Calculated properties

Formula, Symmetry, Case, Theory, Remark, Result
rhombohedral antimony telluride, -, Pb substituting for Sb (PbSb), r²SCAN+rVV10, -, Bader charge of the Pb atom (defect charge -1) 0.66 e
CaF2 (calcium fluoride), Fm-3m, Pb substituting for Ca (PbCa), r2SCAN meta-GGA, this charge state isn't settled, Bader charge of the Pb atom (defect charge -4) -1.17 e